First-principles data

Q: What does HSE06 give for the potassium indium iodide K₃InI₄ (space group Cmmm, orthorhombic)?
A: The calculated band gap is 3.63 eV.

Q: What does r2SCAN+rVV10 give for C₁₄H₁₅BrN₂O₂ (space group C2, monoclinic)?
A: The formation energy is -0.16 eV per atom.

Q: What does r2SCAN give for Na4Al3Si3O12Cl (space group P-43n)?
A: The mean Bader charge (Na) is 0.89 e, the mean Bader charge (Al) is 2.58 e, the mean Bader charge (Si) is 3.33 e, the mean Bader charge (O) is -1.70 e and the mean Bader charge (Cl) is -0.88 e.

Task: estimate the r2SCAN+U result for Sr2MnCrO6 (space group P4/mmm).
Answer: electrons per atom (filled shells, Mn 3d) 4.8, band centre from the Fermi level (filled shells, Mn 3d) -4.52 eV, electrons per atom (filled shells, Cr 3d) 4.0, band centre from the Fermi level (filled shells, Cr 3d) -3.44 eV, electrons per atom (filled shells, O 2p) 5.1 and band centre from the Fermi level (filled shells, O 2p) -2.93 eV